Calculated properties

| Formula | Symmetry | System | experiment | Theory | Result |
|---|---|---|---|---|---|
| CsAgI2 | I4/mcm | - | - | DFT (r2SCAN) | mass density 5.07 g/cm^3; formation energy with respect to competing phases 23 meV per atom; cohesive energy 2.56 eV per atom |
| Ti2SnO5 | Pbca | - | - | r2SCAN+rVV10 | mass density 4.98 g/cm^3; formation energy with respect to competing phases 23 meV per atom; cohesive energy 6.32 eV per atom |
| rhombohedral NiSc₂SbO₆ | R3̄ | - | - | r2SCAN+U+rVV10 | mass density 4.93 g/cm^3; formation energy with respect to competing phases 71 meV per atom |
| tetragonal tungsten dinitride (WN₂) | P4₂/mnm | - | WN2 (hexagonal): density 7700 kg/m³, or 7.7 g/cm³ | DFT (r2SCAN) | mass density 10.35 g/cm^3; cohesive energy 6.06 eV per atom; D(E_F) 0.079 per eV per atom |
| orthorhombic Al₂SeF₄ | Cmmm | - | - | r2SCAN+rVV10 | mass density 3.72 g/cm^3; formation energy with respect to competing phases 233 meV per atom; cohesive energy 4.94 eV per atom |
| Ag3Zn3Sn2S6 | I-43m | - | - | r2SCAN+rVV10 | mass density 5.45 g/cm^3; cohesive energy 3.46 eV per atom |
| orthorhombic Sr₃SnOS₄ | Cmc2₁ | - | - | DFT (r2SCAN) | mass density 3.95 g/cm^3; formation energy with respect to competing phases 41 meV per atom; cohesive energy 4.60 eV per atom |
| rhombohedral Ra₂Sr₂Ag₂PbBi₂Te₆ | R3̄m | - | - | r2SCAN+rVV10 | mass density 6.67 g/cm^3; formation energy with respect to competing phases 70 meV per atom; cohesive energy 3.56 eV per atom; D(E_F) 0.04 per eV per atom |
| TiNi2Si2Bi | P63/mmc | - | - | DFT (r2SCAN) | mass density 7.49 g/cm^3; formation energy with respect to competing phases 306 meV per atom; cohesive energy 4.56 eV per atom; D(E_F) 0.46 per eV per atom |
| orthorhombic HfAl₄ | Cmcm | no spin | - | DFT (r2SCAN) | mass density 5.69 g/cm^3; cohesive energy 4.46 eV per atom; D(E_F) 0.274 per eV per atom |
| triclinic Mg₂In₂O₅ | P1 | no spin | - | r2SCAN+U | mass density 5.81 g/cm^3 |
| YSe2F | P21/c | - | - | r2SCAN+rVV10 | mass density 4.75 g/cm^3; formation energy with respect to competing phases 290 meV per atom; cohesive energy 4.81 eV per atom |
| Pa2CrSi2 | C2/m | - | - | DFT (r2SCAN) | mass density 9.74 g/cm^3; formation energy with respect to competing phases -20 meV per atom; cohesive energy 5.54 eV per atom; D(E_F) 0.99 per eV per atom |
| tetragonal Fe₆BeGa | I4₁/amd | - | - | DFT (PBEsol) | mass density 8.01 g/cm^3; formation energy with respect to competing phases 60 meV per atom; D(E_F) 0.94 per eV per atom |
| Ni5SiB2 | I4/mcm | - | - | DFT (r2SCAN) | mass density 7.65 g/cm^3; cohesive energy 5.40 eV per atom; D(E_F) 0.449 per eV per atom |
| GeTeS | C2/c | - | GeTeS (β): density 4.7 g/cm³ (phase obtained by shock compression) | r2SCAN+rVV10 | mass density 4.23 g/cm^3; formation energy with respect to competing phases 165 meV per atom; cohesive energy 3.27 eV per atom |